Calculated properties

Crystal	Symmetry	Case	Theory	Remark	Result
Al interstitial in a-Y2Si2O7	-	Fermi level at mid-gap	r²SCAN+rVV10 on r²SCAN geometries	not checked against measurements; a learned potential made the glass	q of the most stable charge state 3 e
HfZrO4	Pc	Cu on Hf's site, net spin 1 μB at charge -2 and 0 μB at charge -3	HSE06	the host also self-traps holes; from an extrapolated curve; such barriers missed their lab check, and real ones can be far lower	hole capture barrier Eb (classical, CCD, initial charge state q = -3) 1.76 eV
the reaction cyclo[CCCH2CH2CHCHCH2CH]* → cyclo[CCCH2CHCHCHCH2CH]* + H* on Rh(211)	-	-	r²SCAN+rVV10//rev-vdW-DF2	the same calculation in rev-vdW-DF2 missed its lab check; the slab's lower magnetic state isn't used	activation energy from the adsorbed reactant 0.71 eV
Si3N4 (amorphous, 4.3 NH2 + 4.3 NH per nm²)	-	Br atom (no bond to the surface; accepting 3 H bonds from N) of reacted HBr (split into Br (with no bond to the surface) and H (on N)), coverage 0.86 per nm²	PBEsol ΔSCF on r²SCAN+rVV10 geometries	its lab check passed, but had no case like this; one small patch, and a learned potential made the glass; the surface is metastable, as it has a lower form; other products may be lower	binding energy Eb of the bromine 3d5/2 level with respect to the vacuum level of the surface without adsorbates (calibrated to one measured line) 71.49 eV
gas-phase WF4(OH) fragmentation yielding WF4 and OH	-	-	r²SCAN-D4//ωB97X-D3(BJ)	not checked against measurements	bond strength (BDE, 0 K) 4.13 eV
cuprite (Cu2O)	-	interstitial H, in its lowest form at each charge	DD-r²SCAN	not checked against measurements	(+/0) charge transition level above the VBM 0.35 eV; dε(+1/0)/dP, referenced to the VBM -16 meV/GPa; rate of change with pressure of EC − ET for the (+1/0) level 36 meV/GPa
bare Mo(110) surface	-	reaction Mo(CO)6 → Mo(CO)6* (between the inhibitors) at a full inhibitor layer of pyridine (bound by pyridine → C5H4N* + ½ H2; 4.6 per nm²), less one molecule per cell,, 1.54 nm² cell	rev-vdW-DF2//r²SCAN+rVV10	not checked against measurements; the top may be a constrained point on the way into the layer	transition-state energy referenced to the reactants at infinite separation -0.10 eV
(010) surface of fluorinated β-Ga2O3, 11.6 F atoms/nm²	-	ligand transfer F* + AlCl(CH3)2 → CH3* + AlFCl(CH3), which hands CH3 to a top Ga atom (originally bonded to 3 F and 2 O), 1.37 nm² cell	rev-vdW-DF2//r²SCAN+rVV10	not checked against measurements; the surface is metastable, as it has a lower form	adsorption energy E_ads prior to reaction, with negative values for exothermic adsorption -1.78 eV; E_rxn, isolated reactants to isolated products -1.17 eV; reaction energy before product desorption, relative to the separated reactants -2.45 eV; energy change on desorption of the gaseous product 1.28 eV
4H-SiC	-	Pd dopant on a Si site, on the 2b site with 4 C neighbours at a mean 1.89 Å	r²SCAN with HSE06 band edges	such peaks were too low in GaN	peak emission energy Eem for hole capture at charge -1 (if radiative) 1.45 eV
underdense amorphous InGaZnO4 of density 5.53 g/cm³	-	O atom (neighbours Ga at 1.91 Å (which has 5 O), Zn at 2.01 Å (4 O), Zn at 2.03 Å (4 O), Zn at 2.19 Å (5 O)), defect-free, quenched sample 5	r²SCAN ΔSCF	not checked against measurements; a learned potential made the glass	core-electron binding energy shift ΔCEBE of O 1s from the O mean in the defect-free film 0.10 eV
CH3CHCHC adsorbed on Si-terminated ZrSi2(021) (axes c < a < b)	-	-	r²SCAN+rVV10//rev-vdW-DF2	the same calculation in rev-vdW-DF2 missed its lab check	formation energy relative to CH4(g) and H2(g) 3.85 eV
the gas-phase dissociation HfCpMe2 → HfMe2 + Cp	-	-	B2GP-PLYP-D3(BJ)//ωB97X-D3(BJ)	not checked against measurements; the spin-orbit correction may lower a closed shell slightly too much	bond strength (BDE, 0 K) 4.57 eV
amorphous SiO2 with 4.1 OH/nm²	-	reaction benzaldehyde → C7H6O* (in which the surface's O-Si bond parts), 1.45 nm² cell, gas at 10 Pa	transition-state theory on rev-vdW-DF2//r²SCAN+rVV10	this method missed its lab check on sticking probabilities; one patch of a glass that a learned potential made; the slab has a lower form	log₁₀ of the net reaction rate per surface site (s⁻¹) at 150 °C, side reactions ignored -12.0; log₁₀ of the net reaction rate per surface site (s⁻¹) at 250 °C, side reactions ignored -10.0; log₁₀ of the net reaction rate per surface site (s⁻¹) at 350 °C, side reactions ignored -8.7; log₁₀ of the net reaction rate per surface site (s⁻¹) at 450 °C, side reactions ignored -8.1
gaseous NiCl2(NH3)	-	name: amminedichloronickel	CCSD(T)//ωB97X-D3(BJ)	not checked against measurements	ionisation energy (vertical) 10.21 eV; EA (vertical) 1.97 eV; electron affinity E(optimized neutral) − E(optimized anion) 2.04 eV; VDE of the anion 2.22 eV
a-SiOC (9 at.% C, H-free, Si42C10O64 supercell)	-	reaction Si-O + H2O → Si-OH + H-O of one molecule with one Si-O bond, at one 1.63 Å bond picked as typical, with the attacked Si bonded to 4 O, and the leaving O to 2 Si at an angle of 134° to the bond	rev-vdW-DF2 on r²SCAN+rVV10 geometries	barely checked against measurements; the glass is a bond-switching model; probably about 0.2 eV too low, to judge by coupled cluster on molecules; the attacked bond doesn't fully break	transition-state energy relative to the gas-phase molecule and pristine glass 1.29 eV; activation energy relative to the molecule's lowest-energy state next to the bond 1.32 eV
Cu5 cluster on W(110)	-	unreacted with the surface	r²SCAN+rVV10	this method missed its lab check	energy of the heaped or upright form less the flat-lying form 1.02 eV